Calculated properties

* first transition state in the aqueous cleavage of the Zr-O bond of ZrF3-OSi(OH)3 (a cluster model of a silicate of Zr) by F⁻, 3 further explicit waters, etchant at 1 mol/L, a path on which the metal first binds the new group; at this point: Zr-F forms: B3LYP-D4/C-PCM Zr-O distance (bond to the leaving group) 2.013 Å, magnitude of the imaginary frequency 108 cm-1, Zr-F distance (forming bond) 2.854 Å, angle between the forming bond and the bond to the leaving group 76 degrees